- Lu4AlGa3O12 (R3): DFT-PBE electron band mass 0.34 m_e